RuNaRbO3 in Cmcm, no. 63 by r²SCAN -> largest site-resolved magnetic moment 0.92 μ_B, magnetisation μ_0M 0.00 T, energy of the lowest non-ferromagnetic order relative to the ferromagnetic state -22 meV per magnetic atom
H2Br3 in P-1, no. 2 by HSE06 -> computed energy band gap 3.39 eV
BiCaNa3O5 in P-1, no. 2 by r²SCAN -> cell volume per atom 13.2 A^3/atom
EuLaKF6 in P-6, no. 174 by r²SCAN -> formation energy from the elements -4.05 eV per atom
BaCuF4 in R-3 by PBE -> formation energy from the elements -2.67 eV per atom
rodolicoite (FePO4) by r²SCAN -> computed E_g (direct) 2.38 eV
MnLiO2 in P2_1/c, no. 14 by r2SCAN+U+rVV10 -> crystallographic density D_x 4.41 g/cm³, formation energy ΔE_cp relative to the most competing phases -36 meV/atom; vs lab value: MnLiO2 (orthorhombic, Pmmn): density 4.2 g/cm³
NiLiF3 in R-3, no. 148 by r2SCAN+U -> crystallographic density D_x 3.95 g/cm³
α-TeO2 by HSE06 -> computed energy band gap 4.18 eV; vs lab value: optical gap 3.75 eV (α)
NaZnF3 in R3 by r²SCAN -> crystallographic density D_x 4.07 g/cm³, formation energy ΔE_cp relative to the most competing phases 17 meV/atom, cohesion energy 3.79 eV per atom
Ru2USb in P6_3/mmc, no. 194 by PBE -> crystallographic density D_x 11.97 g/cm³, formation energy ΔE_cp relative to the most competing phases 101 meV/atom, cohesion energy 5.84 eV per atom, N(E_F) 1.43 per eV per atom
K11Cd2Sb5 in P-1 by HSE06 -> computed energy band gap 1.21 eV
PbAg2P2 in Cmcm, no. 63 by r2SCAN+rVV10 -> cell volume per atom 21.3 A^3/atom
DyB3O6 in P1 by r2SCAN+rVV10 -> B_0 63 GPa
Au2Y2Cs in I4/mmm, no. 139 by PBE -> cell volume per atom 40.5 A^3/atom
Fe2KS3 in Cmcm, no. 63 by r2SCAN+rVV10 -> largest site-resolved magnetic moment 3.04 μ_B, magnetisation μ_0M 0.00 T, energy of the lowest non-ferromagnetic order relative to the ferromagnetic state -540 meV per magnetic atom
V2NaHSe2 in Amm2, no. 38 by r2SCAN+rVV10 -> cell volume per atom 17.8 A^3/atom
MgMnP2S6 in C2 by r2SCAN+rVV10 -> largest site-resolved magnetic moment 4.36 μ_B, magnetisation μ_0M 0.00 T, energy of the lowest non-ferromagnetic order relative to the ferromagnetic state -5 meV per magnetic atom
TcZrB4 in Cmmm, no. 65 by r²SCAN -> formation energy from the elements -0.67 eV per atom
Cd(OH)2·H2O in Pmn2_1, no. 31 by r2SCAN+D3 -> crystallographic density D_x 3.95 g/cm³, formation energy ΔE_cp relative to the most competing phases 8 meV/atom
Fe3Ca5O12 in P-1, no. 2 by r2SCAN+U -> largest site-resolved magnetic moment 3.44 μ_B, magnetisation μ_0M 0.51 T
Rb3AgAu2Bi2 in C2/m by r2SCAN+rVV10 -> B_0 21 GPa
Re2WO6 in Pbcn, no. 60 by r²SCAN -> formation energy from the elements -1.80 eV per atom
AlNi2KO6 in P6_3/mcm, no. 193 by r2SCAN+rVV10 -> crystallographic density D_x 3.63 g/cm³, formation energy ΔE_cp relative to the most competing phases 19 meV/atom, cohesion energy 4.93 eV per atom
Li10Mn2O7 in C2 by PBE -> crystallographic density D_x 2.74 g/cm³, formation energy ΔE_cp relative to the most competing phases 46 meV/atom, cohesion energy 4.16 eV per atom
Co2P in Fm-3m, double counting: fixed, kelvin: 600 by PBEsol+DMFT at 600 K with a fixed double counting, paramagnetic -> energy gap from paramagnetic DMFT 0.0 eV, DMFT mass renormalization 1.3, DMFT Sommerfeld coefficient per mole of formula units 4.5 mJ/(mol K²), largest long-lived local moment of the paramagnet along a single axis from dynamical mean-field theory 0.1 μ_B, largest instantaneous local magnetic moment along one axis from DMFT 1.37 μ_B
FeSrO2F in P4/mmm, no. 123 by r2SCAN+U -> formation energy from the elements -2.66 eV per atom
FeY2O5 in C2, no. 5 by r2SCAN+U -> cell volume per atom 12.8 A^3/atom
Fe4EuSrP4 in P4/mmm, no. 123 by r²SCAN -> cell volume per atom 17.1 A^3/atom
SnCu2BaS4 in Ama2, no. 40 by r2SCAN+rVV10 -> formation energy from the elements -0.97 eV per atom
ZrIr3B in Pm-3m by r²SCAN -> magnetic moment per atom 0.00 μB/atom
RuTi2Zr in P4/nmm, no. 129 by PBEsol -> crystallographic density D_x 7.18 g/cm³, N(E_F) 0.90 per eV per atom